| crystal | symmetry | method | incompressibility [GPa] |
|---|---|---|---|
| LaCu2InO4 | P-3m1 | vdW-DF-C09 | 116 |